First-principles data

When Cr₂SeCl₈ in C2/m is calculated with r2SCAN+rVV10, the ΔEf is -1.2 eV atom⁻¹.
We ran DFT-r2SCAN on CaSnB₂O₆ in R3̄c and found that its ΔEf is -2.6 eV atom⁻¹.